Calculated properties

With DFT-LDA, we obtain for Sc-substituted polar orthorhombic HfO₂ with Sc on 6.25% of cation sites and 1.56% of the O sites vacant to compensate it ((111) film, +1% biaxial strain, Hf₃₀Sc₂O₆₃ SQS cell, homogeneous polarization switching with polar and spacer layers interchanged) (remark: not checked against measurements) an energy of the switched state relative to the initial state, with the dopant sites unchanged of 10.7 meV per formula unit and a Psp (half the switching charge along c) of 50.6 μC cm⁻².

With optB88-vdW//rev-vdW-DF2, we obtain for Hf(NH)Cl₂ on Hf/N-terminated HfN(100) (remark: the same calculation in rev-vdW-DF2 missed its lab check) a formation energy referenced to solid Hf and gas-phase HCl, NH₃ and H₂ of -6.18 eV.

With r2SCAN+rVV10, we obtain for tin-doped HfO₂ in the polar Pca2_1 phase, Sn on 6.25% of cation sites (epitaxially strained to the (111) plane of the polar phase at 0% biaxial strain, in its own lowest-energy orientation, single Hf₃₀Sn₂O₆₄ SQS) (remark: not checked against measurements) an energy relative to the polar o-phase (Pca2_1) film of 0.0 meV per formula unit.

Calculations on phosphorus in place of an titanium atom in amorphous TiB₂ (site average) with RPBE on r2SCAN geometries (remark: not checked against measurements; a learned potential made the glass; some hops end in hardly any well; sites were chosen for an easy hop of the host's atom) yield a hopping barrier to a neighbouring vacant Ti site of 0.56 eV.

With rev-vdW-DF2, we obtain for NbCl5 adsorbed on Si-terminated NbSi2(10-12) precovered with 7.8 Cl per nm² (1.53 nm² cell) (remark: this method missed its lab check on clean surfaces; the surface itself rearranges; it may split as it lands; the layer has a lower arrangement that the search missed; the clean surface was searched harder than the layer; it binds differently on the clean surface) an E_ads − E_ads(clean surface), positive if weaker of 2.14 eV.

Calculations on the complex formed by interstitial tungsten and a silicon-site vacancy (Wᵢ–V(Si)) in cubic nickel disilicide (No. 225) (in a hole beside the vacant site) with r2SCAN meta-GGA (remark: not checked against measurements; the real crystal may never be dilute in its defects) yield a formation-energy difference from W_Si of -0.95 eV, a defect formation energy relative to the lowest-energy W site at the Ni-rich limit where a native defect becomes spontaneous of 0.00 eV, a defect formation energy relative to the lowest-energy W site at the Si-rich limit where a native defect becomes spontaneous of 1.86 eV and an E_f − E_f,min for W sites at mid-range chemical potentials of 0.74 eV.

Calculations on an In atom (bonded to 5 O at 2.06 to 2.22 Å) in amorphous In-Ga oxide (In:Ga = 2:1) (defect-free, quenched sample 5) with HSE06 on r2SCAN geometries (remark: such values missed their lab check, which had only other elements; a learned potential made the glass) yield a ¹¹⁵In NQCC (C_Q) of 168 MHz.

Calculations on the complex formed by substitutional cadmium on the gallium site and substitutional germanium on the gallium site (Cd(Ga)–Ge(Ga)) in wurtzite gallium nitride (charge +1, spin 1/2, about C1 symmetry, nucleus: Ga with 4 N at 1.93 to 1.95 Å, 1.95 Å from the atom with the most spin, the higher in isotropic coupling's size of 2 such) with PBEsol on HSE06 geometries (remark: the isotropic part lacks core polarization) yield an A_iso(⁶⁹Ga) of -43.6 MHz and an anisotropic part (A∥ − a_iso)/2 of the ⁶⁹Ga hyperfine interaction of 1.86 MHz.